{"compound": "ordered W₀.₁₂₅Mo₀.₈₇₅N", "space_group": "Cm", "method": "SevenNet-0 (machine-learned potential)", "lowest optical phonon at the zone centre (negative if imaginary) [cm⁻¹]": 67.76}
{"compound": "NiCd2Al", "space_group": "Pm", "method": "MACE-MPA-0 (machine-learned potential)", "lowest optical phonon at the zone centre (negative if imaginary) [cm⁻¹]": 53.49}
{"compound": "MgSnN₂", "space_group": "P3m1", "system": "in the MgGeN₂ lattice", "method": "PBE+D3(BJ)", "lowest optical phonon at the zone centre (negative if imaginary) [cm⁻¹]": 84.31}
{"compound": "SiGe", "space_group": "R-3m", "system": "-2% uniaxial strain along [11-20]", "method": "GFN1-xTB (tight binding)", "lowest optical phonon at the zone centre (negative if imaginary) [cm⁻¹]": 63.27}
{"compound": "HfNbTi₂O₈", "space_group": "Cm", "method": "SevenNet-l3i5 (machine-learned potential)", "lowest optical phonon at the zone centre (negative if imaginary) [cm⁻¹]": 84.89}
{"compound": "cubic CsPbBr3", "space_group": "Pm-3m", "system": "-2.4% uniaxial strain along [111], other dimensions held", "method": "SevenNet-l3i5 (machine-learned potential)", "lowest optical phonon at the zone centre (negative if imaginary) [cm⁻¹]": 10.75}
{"compound": "ordered Ga₀.₅Al₀.₅As", "space_group": "P3m1", "method": "PBE", "lowest optical phonon at the zone centre (negative if imaginary) [cm⁻¹]": 63.15}
{"compound": "antiperovskite Ca₃PbO", "system": "uniaxially strained by -1% along [110]", "method": "AM05", "lowest optical phonon at the zone centre (negative if imaginary) [cm⁻¹]": 101.8}
{"compound": "Ti3VSi2Ge2", "space_group": "Pmmm", "method": "PET-OMAD-S (machine-learned potential)", "lowest optical phonon at the zone centre (negative if imaginary) [cm⁻¹]": -62.06}
{"compound": "Cu3TeS3Cl", "space_group": "R3m", "system": "+1.6% biaxial strain in the (0001) plane, other dimensions held", "method": "SevenNet-0 (machine-learned potential)", "lowest optical phonon at the zone centre (negative if imaginary) [cm⁻¹]": 41.67}
{"compound": "CoMoSi2", "space_group": "P4/mmm", "method": "PBE", "lowest optical phonon at the zone centre (negative if imaginary) [cm⁻¹]": 73.44}
{"compound": "Cd₂ZnSeTe₂", "space_group": "P3m1", "system": "under biaxial strain of +1.5% in the (0001) plane", "method": "Stillinger-Weber (force field)", "lowest optical phonon at the zone centre (negative if imaginary) [cm⁻¹]": 46.45}
{"compound": "BaCaYTaO₆", "space_group": "F4̄3m", "method": "MACE-MPA-0 (machine-learned potential)", "lowest optical phonon at the zone centre (negative if imaginary) [cm⁻¹]": -188.2}
{"compound": "MgGeI₄", "system": "nanosheet, in the CdGeI₄ lattice", "method": "PBEsol", "lowest optical phonon at the zone centre (negative if imaginary) [cm⁻¹]": 49.03}
{"compound": "anti-CdCl2-type Cs₂O", "space_group": "R3̄m", "method": "revPBE+D3(BJ)", "lowest optical phonon at the zone centre (negative if imaginary) [cm⁻¹]": 51.43}
{"compound": "GaAlNSb", "space_group": "P3m1", "method": "PET-OMat-S (machine-learned potential)", "lowest optical phonon at the zone centre (negative if imaginary) [cm⁻¹]": 67.88}